DFT results

| Formula | Case | Theory | Remark | Thermodynamic transition level ε(+2/+1) relative to the valence band maximum of amorphous La2O3 [eV] |
|---|---|---|---|---|
| vacant O site near the boundary between non-crystalline La2O3 and non-crystalline SiO2 | 4.0 Å into the amorphous La2O3 from interface 2, at a site bonded to 4 La | HISS | one site in one model; a metastable level in HSE06; the glass itself may hold the carrier; the defect moves or rebonds away from this site; not converged with the cell's size; a lower structure may be missing; the same calculation in HSE06 missed its lab check | 5.28 |